Simulation summary

monoclinic zirconium(IV) oxide, $\mathrm{C_{O}}$–$\mathrm{Mg_{Zr}}$ center, charge +2, on the O site with 3 Zr at 2.05 to 2.16 Å by r2SCAN → O Bader charge (one atom, 1.5 Å from the defect center) -1.32 e, O Bader charge (one atom, 1.7 Å from the defect center) -1.31 e, O Bader charge (one atom, 2.3 Å from the defect center) -1.40 e, O Bader charge (one atom, 2.7 Å from the defect center) -1.40 e, average Bader charge of 2 Zr atoms 3.0 Å from the defect center 2.62 e, O Bader charge (one atom, 3.0 Å from the defect center) -1.38 e
silicon (100) surface (2×1) whose dimers each carry one hydrogen atom and one OH group, with all the groups on the same side of the row, surface O atom (bonded to H and Si, and to Al of the adsorbate; 0.1 Å above the adsorbate-free surface's top heavy atom) beside reacted AlMe3 (split into C2H7AlO (with OH from the slab, on O) and CH3 (on Si)), coverage 0.85 per nm² by r²SCAN on r²SCAN+rVV10 geometries (remark: other products may be lower) → initial-state Bader charge of O (no core hole) -1.50 e, q$_{Bader}$(O) with the core hole (hole charge included) -1.03 e
HfZrO4 (Pc), Al on Zr's site next to Si on Hf's site, polar orthorhombic phase, Hf and Zr in alternate (001) planes, charge -1 by r2SCAN → O Bader charge (one atom, 1.4 Å from the defect center) -1.42 e, O Bader charge (one atom, 1.6 Å from the defect center) -1.40 e, O Bader charge (one atom, 2.2 Å from the defect center) -1.46 e, O Bader charge (one atom, 2.4 Å from the defect center) -1.43 e, O Bader charge (one atom, 2.5 Å from the defect center) -1.50 e, O Bader charge (one atom, 2.6 Å from the defect center) -1.43 e
wurtzite zinc monoxide (P6$_3$mc, hexagonal), $\mathrm{N_{O}}$–$\mathrm{V_{O}}$ center, charge -1 by r2SCAN → average Bader charge of 2 O atoms 3.5 Å from the defect center -1.27 e, O Bader charge (one atom, 3.9 Å from the defect center) -1.27 e, average Bader charge of 2 O atoms 4.2 Å from the defect center -1.27 e, average Bader charge of 2 O atoms 4.5 Å from the defect center -1.27 e